{"formula": "HfUAcO6", "sg": "P-31c", "xc": "r2SCAN+U", "ΔE_f [eV/atom]": -3.73}
{"formula": "Au2AgSr2", "sg": "P4/mbm", "xc": "r²SCAN", "ΔE_f [eV/atom]": -0.63}
{"formula": "GaMn2NaSe4", "sg": "Pmn21", "xc": "r2SCAN+rVV10", "ΔE_f [eV/atom]": -0.93}
{"formula": "LaTlNa2I6", "sg": "R3", "xc": "r2SCAN+rVV10", "ΔE_f [eV/atom]": -1.39}
{"formula": "WP5O15", "sg": "P21/m", "xc": "r2SCAN+U+rVV10", "ΔE_f [eV/atom]": -2.14}
{"formula": "ZrS2", "sg": "P63mc", "xc": "r2SCAN+rVV10", "ΔE_f [eV/atom]": -1.79, "measured": "ZrS2 (P-3m1): formation enthalpy = -135.3 kcal/mol (298 K)"}
{"formula": "Rh2CdNa2O6", "sg": "C2/m", "xc": "r²SCAN", "ΔE_f [eV/atom]": -1.19}
{"formula": "SnCuGeTe3", "sg": "P21/m", "xc": "r2SCAN+rVV10", "ΔE_f [eV/atom]": -0.08}
{"formula": "AlIrNbLi", "sg": "F-43m", "xc": "r²SCAN", "ΔE_f [eV/atom]": -0.75}
{"formula": "AlCr2C MAX phase", "sg": "P63/mmc", "xc": "r²SCAN", "ΔE_f [eV/atom]": -0.13}
{"formula": "Au2PtPd3", "sg": "P4/mmm", "xc": "r²SCAN", "ΔE_f [eV/atom]": -0.07}
{"formula": "Ca2RhPt2", "sg": "Immm", "xc": "r²SCAN", "ΔE_f [eV/atom]": -0.81}
{"formula": "C14H20N2O2S", "sg": "P21", "xc": "r2SCAN+rVV10", "ΔE_f [eV/atom]": -0.17}
{"formula": "SnIr2Ca2", "sg": "Immm", "xc": "r²SCAN", "ΔE_f [eV/atom]": -0.60}
{"formula": "Na2PTe3", "sg": "C2/m", "xc": "r2SCAN+rVV10", "ΔE_f [eV/atom]": -0.54}
{"formula": "A-site-ordered perovskite Mn4Cu3EuO12", "xc": "r2SCAN+U", "ΔE_f [eV/atom]": -1.78}
{"formula": "InZn3La", "sg": "Cmme", "xc": "r²SCAN", "ΔE_f [eV/atom]": -0.45}
{"formula": "FeRh2O6", "sg": "P-31m", "xc": "r2SCAN+U", "ΔE_f [eV/atom]": -1.04}
{"formula": "CeZr7O16", "sg": "P1", "xc": "r²SCAN", "ΔE_f [eV/atom]": -3.71}
{"formula": "Co3(PO4)4", "sg": "P21/c", "xc": "r2SCAN+U", "ΔE_f [eV/atom]": -1.71}
{"formula": "Zr12In3Ga", "sg": "P4/mmm", "xc": "r²SCAN", "ΔE_f [eV/atom]": -0.31}
{"formula": "Tl2GeTe3O12", "sg": "R-3m", "xc": "r²SCAN", "ΔE_f [eV/atom]": -1.17}
{"formula": "AcSO4F", "sg": "C2/m", "xc": "r²SCAN", "ΔE_f [eV/atom]": -2.75}
{"formula": "Sn3PdCa2", "sg": "Cm", "xc": "r²SCAN", "ΔE_f [eV/atom]": -0.65}